Simulation summary

Q: What does DFT-r2SCAN give for IrNi7 [Fm-3m] (+3% uniaxial strain along [001])?
A: The net magnetic moment μ is 0.7 μB/atom.